Computed values

Task: estimate the MACE-MPA-0 (machine-learned potential) result for PbZnOTe (P63mc, hexagonal).
Answer: modulus of rigidity (Hill average) 15.16 GPa, Hill Young's modulus E_H 40.52 GPa, c11 76.72 GPa, c12 42.83 GPa, c13 25.00 GPa and c33 49.42 GPa

Task: estimate the PET-OMAD-S (machine-learned potential) result for MgRh4Ga3 (Cmmm).
Answer: modulus of rigidity (Hill average) 82.37 GPa, Hill Young's modulus E_H 213.0 GPa, Poisson's ratio from the Hill-averaged bulk and shear moduli 0.293, longitudinal acoustic velocity (polycrystalline average) 5.343 km/s, transverse elastic wave velocity in the polycrystal 2.890 km/s and Debye characteristic temperature from elastic data 402.5 K

Q: What does PBEsol give for Sc2ZnSnN4 (Pm)?
A: The modulus of rigidity (Hill average) is 47.18 GPa, the Hill Young's modulus E_H is 127.0 GPa, the Poisson's ratio from the Hill-averaged bulk and shear moduli is 0.346, the longitudinal acoustic velocity (polycrystalline average) is 6.356 km/s and the transverse elastic wave velocity in the polycrystal is 3.083 km/s.

Q: What does PBEsol give for BaLiPt (P4/nmm)?
A: The modulus of rigidity (Hill average) is 18.39 GPa, the Hill Young's modulus E_H is 47.90 GPa, the c11 is 69.92 GPa, the c12 is 33.22 GPa, the c13 is 31.73 GPa and the c33 is 43.21 GPa.

Q: What does MACE-MPA-0 (machine-learned potential) give for V6IrCo (I4/mmm)?
A: The modulus of rigidity (Hill average) is 74.36 GPa, the Hill Young's modulus E_H is 201.8 GPa, the c11 is 321.5 GPa, the c12 is 166.6 GPa, the c13 is 197.7 GPa and the c33 is 362.5 GPa.

Task: estimate the MACE-MPA-0 (machine-learned potential) result for Pb3MgSe4 (I4/mmm).
Answer: modulus of rigidity (Hill average) 21.70 GPa, Hill Young's modulus E_H 56.32 GPa, c11 95.40 GPa, c12 19.69 GPa, c13 21.05 GPa and c33 103.8 GPa

Q: What does MACE-MPA-0 (machine-learned potential) give for TiMoPt4 (Pmmm, orthorhombic)?
A: The modulus of rigidity (Hill average) is 107.0 GPa, the Hill Young's modulus E_H is 280.0 GPa, the Poisson's ratio from the Hill-averaged bulk and shear moduli is 0.309, the longitudinal acoustic velocity (polycrystalline average) is 4.845 km/s, the transverse elastic wave velocity in the polycrystal is 2.549 km/s and the Debye characteristic temperature from elastic data is 340.1 K.

Task: estimate the SevenNet-0 (machine-learned potential) result for UPdAl (P-62m, hexagonal).
Answer: modulus of rigidity (Hill average) 21.13 GPa, Hill Young's modulus E_H 59.22 GPa, c11 111.6 GPa, c12 85.94 GPa, c13 92.84 GPa and c33 150.5 GPa

Task: estimate the PET-OMat-S (machine-learned potential) result for MnNi7 (R-3m).
Answer: modulus of rigidity (Hill average) 91.76 GPa, Hill Young's modulus E_H 237.6 GPa, maximum zone-centre phonon frequency ω_max of the modelled cell 304.3 1/cm, Poisson's ratio from the Hill-averaged bulk and shear moduli 0.295, longitudinal acoustic velocity (polycrystalline average) 5.998 km/s and transverse elastic wave velocity in the polycrystal 3.237 km/s

Q: What does EAM (force field) give for MgZrCo2 (Fm-3m)?
A: The modulus of rigidity (Hill average) is 42.06 GPa, the Hill Young's modulus E_H is 114.4 GPa, the c11 is 161.3 GPa, the c12 is 123.7 GPa, the c44 is 71.47 GPa and the Poisson's ratio from the Hill-averaged bulk and shear moduli is 0.360.

Task: estimate the SevenNet-0 (machine-learned potential) result for Hf4Ru2NiGa (R-3m, rhombohedral).
Answer: modulus of rigidity (Hill average) 20.95 GPa, Hill Young's modulus E_H 59.88 GPa, c11 194.0 GPa, c12 145.8 GPa, c13 116.1 GPa and c33 150.7 GPa

Task: estimate the SevenNet-0 (machine-learned potential) result for Ti3B2O (C2/c, monoclinic).
Answer: modulus of rigidity (Hill average) 108.8 GPa, Hill Young's modulus E_H 278.9 GPa, maximum zone-centre phonon frequency ω_max of the modelled cell 648.9 1/cm, energy relative to the C2/m ordering 44.07 meV atom⁻¹, Poisson's ratio from the Hill-averaged bulk and shear moduli 0.282 and longitudinal acoustic velocity (polycrystalline average) 8.859 km/s

Task: estimate the PET-OMAD-S (machine-learned potential) result for BeMg3S2Se2 (R3m).
Answer: modulus of rigidity (Hill average) 16.94 GPa, Hill Young's modulus E_H 46.14 GPa, c11 78.39 GPa, c12 42.60 GPa, c13 37.38 GPa and c33 113.5 GPa

Q: What does PBEsol give for Sc5Co4In (P4/mmm)?
A: The modulus of rigidity (Hill average) is 46.82 GPa, the Hill Young's modulus E_H is 122.8 GPa, the c11 is 182.8 GPa, the c12 is 50.76 GPa, the c13 is 93.69 GPa and the c33 is 135.4 GPa.

Task: estimate the r²SCAN result for YInOS2 (P4/nmm, tetragonal).
Answer: modulus of rigidity (Hill average) 36.90 GPa, Hill Young's modulus E_H 96.64 GPa, c11 152.8 GPa, c12 51.01 GPa and c13 51.55 GPa

Q: What does r²SCAN give for VCuCd2 (P4/mmm, tetragonal) (remark: not the ground state; doubtful)?
A: The modulus of rigidity (Hill average) is 33.75 GPa, the Hill Young's modulus E_H is 89.78 GPa, the c11 is 113.9 GPa, the c12 is 88.88 GPa, the c13 is 70.91 GPa and the c33 is 107.4 GPa.